Compound  Symmetry  System  Functional  Remark  Result
monoclinic PtPdTe<sub>2</sub>S<sub>2</sub>  Pm  V<sub>S</sub><sup>0</sup> center (next to 2 Pd and 1 Pt), 24-atom cell  PBE+D3(BJ)  -  electronic DOS in a window of about ±0.4 eV centered on the Fermi energy 0.376 states/eV per atom
Zr2VN3  P-3m1  -  WC  doubtful  electronic DOS in a window of about ±0.4 eV centered on the Fermi energy 0.536 states/eV per atom
monoclinic Pt<sub>4</sub>SiGe<sub>3</sub>  Pm  -  GGA-PBE  -  electronic DOS in a window of about ±0.4 eV centered on the Fermi energy 0.280 states/eV per atom; PtSi–PtGe mixing energy (Pnma endmembers as reference) 3.347 meV per atom
Nb2W2SSe7  Pm  Br substituting for Se (site 7 of 7), 1 in 14  optB88-vdW  -  electronic DOS in a window of about ±0.4 eV centered on the Fermi energy 0.294 states/eV per atom
rhombohedral NbSi<sub>6</sub>C<sub>7</sub>  R3m  P<sub>Si</sub> center (site 5 of 6), 16.7% P  rev-vdW-DF2  -  electronic DOS in a window of about ±0.4 eV centered on the Fermi energy 0.207 states/eV per atom
NbHfSr₂O₆  P2₁/c  -  r2SCAN meta-GGA  -  electronic DOS in a window of about ±0.4 eV centered on the Fermi energy 0.251 states/eV per atom
ZrTiSi2  Pmn21  Hf substituting for Zr, 25% Hf  r2SCAN meta-GGA  -  electronic DOS in a window of about ±0.4 eV centered on the Fermi energy 0.333 states/eV per atom
hexagonal TaWS<sub>4</sub>  P-6m2  V<sub>W</sub><sup>0</sup> center, 24-atom cell  PBE+rVV10L  -  electronic DOS in a window of about ±0.4 eV centered on the Fermi energy 0.634 states/eV per atom